First-principles data

Calculations on dissociation of adsorbed CH₃Br into CH₃* and Br* on Si-terminated t-WSi₂(112) (tetragonal) with optB88-vdW//rev-vdW-DF2 (remark: the same calculation in rev-vdW-DF2 missed its lab check) yield an activation barrier from the adsorbed reactant of 0.46 eV and an energy of the transition state relative to the gas-phase reactant of 0.00 eV. Calculations on the reaction Ru(dmbd)* → Ru(CH3C(CH)C(CH2)CH3)* + H* on Ru/Si-terminated CsCl-type RuSi(110) (dmbd: 2,3-dimethylbutadiene) with RPBE//rev-vdW-DF2 yield an activation barrier from the adsorbed reactant of 1.26 eV. With rev-vdW-DF2, we obtain for the reaction Mo(N(CH3)2)4* → Mo(CH3NCH2)(N(CH3)2)3* + H* on Mo(110) precovered with 3.4 C2H5 per nm² (1.75 nm² cell) (remark: this method missed its lab check on clean surfaces' barriers) an activation barrier from the adsorbed reactant of 0.45 eV, an energy of the transition state relative to the gas-phase reactant of -1.90 eV and an energy of the transition state less that on the clean surface, both relative to the gas of 1.72 eV. With RPBE//rev-vdW-DF2, we obtain for the elementary step Rh(CO)₂* + * → Rh(CO)* + CO* on Rh(111) an activation barrier from the adsorbed reactant of 0.12 eV. With optB88-vdW//rev-vdW-DF2, we obtain for the reaction CHNC(CH3)NC* → CNC(CH3)NC* + H* on Ni(111) (remark: the same calculation in rev-vdW-DF2 missed its lab check) an activation barrier from the adsorbed reactant of 0.22 eV. Calculations on *HCHO → *HCO + *H on Al₃Ta(110) (Al-terminated) with RPBE//rev-vdW-DF2 (remark: the top lies below the separated reactants or products) yield an activation barrier from the adsorbed reactant of 0.86 eV and an energy of the transition state relative to the gas-phase reactant of 0.00 eV. Calculations on the reaction cyclo[CH(SiH)CHCHCHCH]* → cyclo[CH(Si)CHCHCHCH]* + H* on Si-terminated C49-TiSi2(021) (axes a < c < b) with r²SCAN+rVV10//rev-vdW-DF2 (remark: the same calculation in rev-vdW-DF2 missed its lab check) yield an activation barrier from the adsorbed reactant of 0.86 eV. Calculations on the surface reaction MoO₂(NH)Br(ads) → MoO₂NBr(ads) + H(ads) on the Mo/N-terminated (001) plane of β-Mo₂N with r²SCAN+rVV10//rev-vdW-DF2 (remark: the same calculation in rev-vdW-DF2 missed its lab check; the program warned about an electronic state) yield an activation barrier from the adsorbed reactant of 1.75 eV. Calculations on the reaction CH* → C* + H* on Ni/Si-terminated NiSi(010) (axes b < a < c) with RPBE//rev-vdW-DF2 yield an activation barrier from the adsorbed reactant of 1.08 eV. Calculations on the reaction cyclo[CH2CH2CH2CH2CH2CH2CH2CH2]* → cyclo[CH2CH2CH2CH2CH2CH2CH2CH]* + H* on Ru(0001) with r²SCAN+rVV10//rev-vdW-DF2 (remark: the same calculation in rev-vdW-DF2 missed its lab check) yield an activation barrier from the adsorbed reactant of 0.75 eV and an energy of the transition state relative to the gas-phase reactant of -0.37 eV. Calculations on the reaction Ir(acac)(CO)2* → Ir(acac)(CO)* + CO* on Ir(111) precovered with 1.2 acac per nm² (1.61 nm² cell, acac: acetylacetonate) with optB88-vdW//rev-vdW-DF2 (remark: the same calculation in rev-vdW-DF2 missed its lab check on clean surfaces' barriers) yield an activation barrier from the adsorbed reactant of 0.47 eV, an energy of the transition state relative to the gas-phase reactant of -2.39 eV and an energy of the transition state less that on the clean surface, both relative to the gas of 0.16 eV. Calculations on the Co(CH₃)Cl* fragmentation step giving CoCl* + CH₃* on a CoAl(110) slab with an Al/Co mixed termination with r²SCAN+rVV10//rev-vdW-DF2 (remark: the same calculation in rev-vdW-DF2 missed its lab check; the energy of spin polarization is rev-vdW-DF2's; may be too high, as its change with spin is borrowed; the slab's lower magnetic state isn't used) yield an activation barrier from the adsorbed reactant of 0.33 eV. With optB88-vdW//rev-vdW-DF2, we obtain for the reaction Ni(CO)3* → Ni(CO)2* + CO* on Al/Ni-terminated NiAl(110) precovered with 5.3 Al(CH3) per nm² (0.94 nm² cell) (remark: the same calculation in rev-vdW-DF2 missed its lab check on clean surfaces' barriers; the barrier may be too low, as DFT didn't follow the whole path) an activation barrier from the adsorbed reactant of 0.31 eV, a reverse activation barrier from the separately adsorbed products of 1.08 eV and an energy of the transition state less that on the clean surface, both relative to the gas of 0.16 eV. With r²SCAN+rVV10//rev-vdW-DF2, we obtain for the Ir(CH₂CHCH₂)(CO)* fragmentation step giving Ir(CO)* + CH₂CHCH₂* on an IrAl(110) slab with an Al/Ir mixed termination (remark: the same calculation in rev-vdW-DF2 missed its lab check) an activation barrier from the adsorbed reactant of 1.25 eV. With RPBE//rev-vdW-DF2, we obtain for the loss of one H atom from adsorbed HN(CH₃)₂ to the Al/Sc-terminated Al₃Sc(111) surface, leaving N(CH₃)₂* and H* an activation barrier from the adsorbed reactant of 1.18 eV and an energy of the transition state relative to the gas-phase reactant of 0.69 eV. With rev-vdW-DF2, we obtain for the reaction Ti(N(CH3)2)2(HCl)(NH2)Cl* → Ti(N(CH3)2)2(NH2)Cl* + HCl* on N/Ti-terminated TiN(100) (remark: this method missed its lab check; freeing the products takes more than this barrier; only an estimate, as no saddle converged; a reactant or product has no intact minimum) an activation barrier from the adsorbed reactant of 0.16 eV.